Simulation summary

| Compound | Space group | System | Functional | Result |
|---|---|---|---|---|
| hexagonal Hf4SiN3 | P63/mmc | - | DFT-r2SCAN | C_abs/V of a small sphere in water (400–700 nm) 19 μm²/μm³; C_abs/V of a small sphere in water (700–1350 nm) 3.6 μm²/μm³ |
| BaCoAm2S5 | I4/mcm | - | DFT-r2SCAN | DOS at EF with SOC 0.89 per eV per atom |
| rhombohedral SrPdAgIn | R3m | - | DFT-r2SCAN | Sr 4d partial density of states at the Fermi level per eV per Sr atom 0.34; Pd 4d partial density of states at the Fermi level per eV per Pd atom 0.21; Ag 4d partial density of states at the Fermi level per eV per Ag atom 0.049; In 5s partial density of states at the Fermi level per eV per In atom 0.048; In 5p partial density of states at the Fermi level per eV per In atom 0.88 |
| YMg2Pd2 | I4/mmm | - | DFT-r2SCAN | L* (CIELAB colour) 83; CIELAB a* (+ red, − green) 6; colour coordinate b* 10; chroma C* 12 |
| tetragonal SrLaGe4 | I-4m2 | - | DFT-r2SCAN | reflectivity at 450 nm 46 %; reflectivity at 550 nm 48 %; reflectivity at 633 nm 52 %; reflectivity at 650 nm 52 % |
| tetragonal YVGe | P4/nmm | - | DFT-r2SCAN | EFG Vzz (Y) -1.96 ×10²¹ V/m²; EFG asymmetry parameter η at the Y site 0.00; EFG Vzz (V) 0.85 ×10²¹ V/m²; EFG asymmetry parameter η at the V site 0.00; magnitude of the V quadrupole coupling constant 1.07 MHz; frequency of the uppermost V NQR line 0.230 MHz |
| tetragonal NpOI | P4/nmm | Np-237 Mossbauer data | r2SCAN+rVV10 | Np isomer shift relative to NpAl2 26 mm/s |
| monoclinic ordered PtIn0.5Ga0.5 | P21/m | - | DFT-r2SCAN | spectral width of the indefinite-permittivity range 0.00 eV; mean imaginary dielectric constant ε₂ due to interband transitions at wavelengths of 800 to 2500 nm 19 |